Computed values

monoclinic BaSI (space group C2/m) by PET-OMat-S (machine-learned potential) → lowest zone-center optical phonon frequency (negative if imaginary) 47.32 cm^-1
tetragonal WCo$_{3}$Al$_{2}$ (space group P4/mmm) by PET-OMat-S (machine-learned potential) → lowest zone-center optical phonon frequency (negative if imaginary) 122.5 cm^-1
cubic MgScZrIr (space group F$\bar{4}$3m) by SevenNet-l3i5+D3(BJ) (machine-learned potential) → lowest zone-center optical phonon frequency (negative if imaginary) 54.77 cm^-1
tetragonal ZrRh$_{5}$Al$_{4}$ (space group P4/mmm) by SevenNet-0 (machine-learned potential) → lowest zone-center optical phonon frequency (negative if imaginary) 48.20 cm^-1
rhombohedral VCoSi (space group R$\bar{3}$m) by SevenNet-0 (machine-learned potential) → lowest zone-center optical phonon frequency (negative if imaginary) 138.3 cm^-1
MgHf2Ni2 (space group P4/mbm) by MACE-MPA-0 (machine-learned potential) → lowest zone-center optical phonon frequency (negative if imaginary) 57.51 cm^-1
orthorhombic Sr$_{2}$CaIr (space group Pnma) by PET-OMat-S (machine-learned potential) → lowest zone-center optical phonon frequency (negative if imaginary) 41.16 cm^-1
monoclinic BiSbSTe$_{2}$ (space group Cm) by PET-OMAD-S+D3(BJ) (machine-learned potential) → lowest zone-center optical phonon frequency (negative if imaginary) 44.35 cm^-1